Task: estimate the DFT-r2SCAN result for hexagonal Ga4LaSr(10-12) surface in P6/mmm, #191 (terminated by Ga over Ga and SrLa).
Answer: direction-averaged surface stress (tensile positive) 0.6 N/m